DFT results

When antimony trisulfide [C2/m] ((001) plane strained biaxially by -3%) is calculated with PBE+D3(BJ), the lowest Γ-point phonon frequency excluding acoustic modes (imaginary reported as negative) is 45.40 cm⁻¹.